crystal  system  theory  remark  forward activation energy [eV]  EFS − EIS [eV]
oxygen vacancy near the interface between nitrided SiO₂ and the polar faces of 4H-SiC  0.4 Å into the amorphous SiO2 from interface 1, the Si face, (0001), of 4H-SiC against nitrided SiO2, total charge 0, reaction: Si-Si + NH3 → Si-NH2 + H-Si  r2SCAN+rVV10  one path at one site in one model; an end point may not be fully relaxed; may include a change elsewhere in the stack; the path dips below its start; not checked against measurements  0.63  -0.71